[r2SCAN+D3(BJ)] MoReS4 (#6), +1% strain applied along the [100] axis: computed band gap = 0.00 eV
[HSE06] Al4GaN5 (#160): computed band gap = 4.13 eV